With harmonic transition-state theory on optB88-vdW//rev-vdW-DF2, we obtain for the Mo(CH2CHCH2)(CO)* fragmentation step giving Mo(CO)* + CH2CHCH2* on an Mo(111) slab (remark: the same calculation in rev-vdW-DF2 missed its lab check on barriers; the saddle has no imaginary mode on a rigid slab; DFT didn't follow the whole path) a lg(k_fwd/s⁻¹) at 200 °C of 6.6, a lg(k_fwd/s⁻¹) at 300 °C of 7.7, a lg(k_fwd/s⁻¹) at 400 °C of 8.5 and a base-10 logarithm of the per-site reverse rate constant in s⁻¹ at 300 °C and unit coverages of 10.0.